Calculated properties

Within r2SCAN+rVV10, I$_6$SbY [C2, #5] is found to have a hole DOS effective mass of 3.2 m_0, an effective density of states in the valence band at 300 K of 1.4e+20 cm⁻³ and an energy separation between the two highest valence bands of 0.34 eV.